DFT results

When SiBZrOx glass (Si:B:Zr = 61:30:9) is calculated with r²SCAN+rVV10 (remark: a learned potential made the glass), the cv (harmonic, 100 K) is 0.271 kJ/(kg K), the cv (harmonic, 150 K) is 0.408 kJ/(kg K), the cv (harmonic, 200 K) is 0.525 kJ/(kg K), the cv (harmonic, 250 K) is 0.624 kJ/(kg K), the cv (harmonic, 300 K) is 0.709 kJ/(kg K) and the cv (harmonic, 400 K) is 0.842 kJ/(kg K).
When AlSiYOx glass (Al:Si:Y = 45:30:25) is calculated with r²SCAN+rVV10 (remark: a learned potential made the glass), the cv (harmonic, 500 K) is 0.795 kJ/(kg K) and the cv (harmonic, 600 K) is 0.836 kJ/(kg K).
When amorphous Cu58Zr42 is calculated with r2SCAN meta-GGA (remark: a learned potential made the glass), the cv (harmonic, 100 K) is 0.229 kJ/(kg K), the cv (harmonic, 150 K) is 0.278 kJ/(kg K), the cv (harmonic, 200 K) is 0.299 kJ/(kg K), the cv (harmonic, 250 K) is 0.310 kJ/(kg K), the cv (harmonic, 300 K) is 0.317 kJ/(kg K) and the cv (harmonic, 400 K) is 0.323 kJ/(kg K).
When non-crystalline Fe–Co–Sc–B (38 at.% Fe, 27 at.% Co, 11 at.% Sc and 24 at.% B) is calculated with r2SCAN meta-GGA (remark: a learned potential made the glass), the cv (harmonic, 100 K) is 0.239 kJ/(kg K), the cv (harmonic, 150 K) is 0.342 kJ/(kg K), the cv (harmonic, 200 K) is 0.406 kJ/(kg K), the cv (harmonic, 250 K) is 0.447 kJ/(kg K), the cv (harmonic, 300 K) is 0.474 kJ/(kg K) and the cv (harmonic, 400 K) is 0.507 kJ/(kg K).
When As–Se–S glass (39 at.% As, 21 at.% Se and 40 at.% S) is calculated with r²SCAN+rVV10 (remark: a learned potential made the glass), the cv (harmonic, 100 K) is 0.257 kJ/(kg K), the cv (harmonic, 150 K) is 0.322 kJ/(kg K), the cv (harmonic, 200 K) is 0.358 kJ/(kg K), the cv (harmonic, 250 K) is 0.379 kJ/(kg K), the cv (harmonic, 300 K) is 0.391 kJ/(kg K) and the cv (harmonic, 400 K) is 0.405 kJ/(kg K).
When non-crystalline HfCu (atomic ratio Hf:Cu = 60:40) is calculated with r2SCAN meta-GGA (remark: a learned potential made the glass), the cv (harmonic, 100 K) is 0.142 kJ/(kg K), the cv (harmonic, 150 K) is 0.164 kJ/(kg K), the cv (harmonic, 200 K) is 0.174 kJ/(kg K), the cv (harmonic, 250 K) is 0.179 kJ/(kg K), the cv (harmonic, 300 K) is 0.182 kJ/(kg K) and the cv (harmonic, 400 K) is 0.184 kJ/(kg K).
When TaBiTeOx glass (Ta:Bi:Te = 36:14:50) is calculated with r²SCAN+rVV10 (remark: a learned potential made the glass), the cv (harmonic, 100 K) is 0.150 kJ/(kg K), the cv (harmonic, 150 K) is 0.210 kJ/(kg K), the cv (harmonic, 200 K) is 0.255 kJ/(kg K), the cv (harmonic, 250 K) is 0.288 kJ/(kg K), the cv (harmonic, 300 K) is 0.312 kJ/(kg K) and the cv (harmonic, 400 K) is 0.344 kJ/(kg K).
We ran r²SCAN+rVV10 on amorphous Sn62Al38 oxide (remark: a learned potential made the glass) and found that its cv (harmonic, 500 K) is 0.541 kJ/(kg K) and its cv (harmonic, 600 K) is 0.563 kJ/(kg K).
When Ni–Ti–Ta–N glass (68 at.% Ni, 12 at.% Ti, 11 at.% Ta and 9 at.% N) is calculated with r2SCAN meta-GGA (remark: a learned potential made the glass), the cv (harmonic, 100 K) is 0.197 kJ/(kg K), the cv (harmonic, 150 K) is 0.264 kJ/(kg K), the cv (harmonic, 200 K) is 0.301 kJ/(kg K), the cv (harmonic, 250 K) is 0.322 kJ/(kg K), the cv (harmonic, 300 K) is 0.336 kJ/(kg K) and the cv (harmonic, 400 K) is 0.351 kJ/(kg K).
We ran r²SCAN+rVV10 on amorphous Bi21Si10Te69 oxide (remark: a learned potential made the glass) and found that its cv (harmonic, 500 K) is 0.393 kJ/(kg K) and its cv (harmonic, 600 K) is 0.405 kJ/(kg K).
When LaSiOx glass (La:Si = 81:19) is calculated with r²SCAN+rVV10 (remark: a learned potential made the glass), the cv (harmonic, 100 K) is 0.182 kJ/(kg K), the cv (harmonic, 150 K) is 0.254 kJ/(kg K), the cv (harmonic, 200 K) is 0.303 kJ/(kg K), the cv (harmonic, 250 K) is 0.337 kJ/(kg K), the cv (harmonic, 300 K) is 0.361 kJ/(kg K) and the cv (harmonic, 400 K) is 0.392 kJ/(kg K).
We ran r²SCAN+rVV10 on SnInAlGaOx glass (Sn:In:Al:Ga = 40:28:25:7) (remark: a learned potential made the glass) and found that its cv (harmonic, 500 K) is 0.501 kJ/(kg K) and its cv (harmonic, 600 K) is 0.519 kJ/(kg K).
When SiCaOx glass (Si:Ca = 85:15) is calculated with r²SCAN+rVV10 (remark: a learned potential made the glass), the cv (harmonic, 500 K) is 0.949 kJ/(kg K) and the cv (harmonic, 600 K) is 1.01 kJ/(kg K).
When non-crystalline Fe–W–B–C (66 at.% Fe, 15 at.% W, 10 at.% B and 9 at.% C) is calculated with r2SCAN meta-GGA (remark: a learned potential made the glass), the cv (harmonic, 500 K) is 0.355 kJ/(kg K) and the cv (harmonic, 600 K) is 0.360 kJ/(kg K).
When TaBiZnAlOx glass (Ta:Bi:Zn:Al = 58:25:9:8) is calculated with r²SCAN+rVV10 (remark: a learned potential made the glass), the cv (harmonic, 500 K) is 0.341 kJ/(kg K) and the cv (harmonic, 600 K) is 0.352 kJ/(kg K).
We ran r²SCAN+rVV10 on Ge–As–Te–Se glass (44 at.% Ge, 8 at.% As, 17 at.% Te and 31 at.% Se) (remark: a learned potential made the glass) and found that its cv (harmonic, 500 K) is 0.292 kJ/(kg K) and its cv (harmonic, 600 K) is 0.293 kJ/(kg K).